Calculated properties

r2SCAN+SOC predicts that Lu_Y in MgYCu (P-62m) (doped with 16.7% lutetium) has a density of states within about 0.4 eV of the Fermi energy of 0.763 states/eV per atom.
GGA-PBEsol predicts that a RbMgSb(1 0 0) slab (P4/nmm) (17.0-Å-thick slab) has an ionisation energy of 3.49 eV.
GGA-PBEsol predicts that neutral V_Zr in ZrNbZn6 (P4/mmm) (32-site supercell, all Δμ = 0 relative to the elemental phases) has a defect formation enthalpy ΔHf of 2.95 eV.
r2SCAN+SOC gives Mo5Ag (P2/m) (remark: doubtful: it includes the strain energy of another functional's geometry) a ΔEf of 0.25 eV per atom.
HSE predicts that a Pd2AsSe(0 0 1) slab (P2_1/c) (11.4-Å-thick slab) (remark: doubtful: it includes the strain energy of another functional's geometry) has a surface energy γ of 0.69 J/m2.
r2SCAN+rVV10+SOC gives Zr2In (P6_3/mmc) a ΔEf of -0.37 eV per atom.
GGA-PBEsol gives neutral V_Ca in CaLa2Zn (Immm) (36 atoms/cell) a density of states within about 0.4 eV of the Fermi energy of 1.098 states/eV per atom.
r²SCAN gives neutral B_i in RbMgBO3 (P2_13) (24 atoms/cell) a largest host-atom relaxation distance of 1.779 Å.
LAK predicts that Te_S in ZrPS (C2/m) (1 in every 10 substituted) (remark: doubtful: it includes the strain energy of another functional's geometry) has a substitution energy E_sub of 2.45 eV.
GGA-PBEsol gives Ir2PdSi2 (P4/mbm) a bulk modulus K of 260 GPa.
GGA-PBEsol gives the (010) surface of CdZn3S2Se2 (Cm) (5.9 Å film) a surface energy γ of 0.46 J/m2.
r²SCAN predicts that neutral O_i in KTl (Cmce) (24 atoms/cell) has a largest host-atom relaxation distance of 0.871 Å.
HSE predicts that an Au3In5Sb(0 1 0) slab (Imm2) (13.9-Å-thick slab) has a density of states within about 0.2 eV of the Fermi energy of 0.314 states/eV per atom.
PET-OMAD-S (machine-learned potential) gives Ge substituting for Ga in Ca3Ir2Ga (R-3c) (1 in 4) a substitution energy E_sub of -0.41 eV.
r²SCAN predicts that Fe_Pd in BaPdAg2In4 (R-3m) (1 in every 4 substituted) has an a-axis length of 4.679 Å, a lattice parameter c of 31.12 Å, a ⟨d⟩ from the doped site to its 8 NNs of 2.828 Å and a volume change per atom of -0.162 %.
GGA-PBEsol predicts that Nb3Al2 (P4/mbm) has a calculated bandgap of 0.00 eV.
GGA-PBEsol predicts that Ga2Al2NP3 (Cm) has a volume of 17.4 Å³/atom.
r²SCAN gives Se_S (3-fold site) in lacunar spinel Mo4GaS8 (F-43m) (doped with 3.12% selenium) (remark: doubtful: the cells may differ in a second way, such as a distortion that only some of them made, so their differences needn't come from the stated change) a density of states within about 0.4 eV of the Fermi energy of 0.338 states/eV per atom.
r2SCAN-L gives Ga_Al (next to 8 Al, 2 Sc and 2 Ti) in ScTiAl6 (P4/mmm) (1 in every 24 substituted) a density of states within about 0.4 eV of the Fermi energy of 0.415 states/eV per atom.
HSE gives the (110) surface of Hf2CrIn (P4/mmm) (6.9 Å film) a density of states within about 0.2 eV of the Fermi energy of 0.426 states/eV per atom, a spin polarization near the Fermi level of -27.02 % and a largest atomic spin magnetic moment of 3.495 μ_B.
GGA-PBEsol gives RbZnP (P-6m2) a volume of 25.4 Å³/atom.
GGA-PBEsol predicts that Y_Sr (next to 10 Ca and 2 Sr) in Sr3Ca5 (Cmmm) (doped with 16.7% yttrium) has a density of states within about 0.4 eV of the Fermi energy of 1.396 states/eV per atom.
PBEsol+D3(BJ) predicts that a freestanding sheet of silicon ditelluride has an ionisation energy of 5.26 eV.
r²SCAN gives Hf_Ti in L12 TiIr3 (Pm-3m) (1 in every 8 substituted) (remark: doubtful) a substitution energy E_sub of -0.13 eV.